Calculated properties

Compound	Symmetry	System	Functional	Energy of formation [eV]
ordered PbS0.75Te0.25	#38	neutral Pb-on-Te antisite, 32-atom cell, from the pure elements	r²SCAN	2.60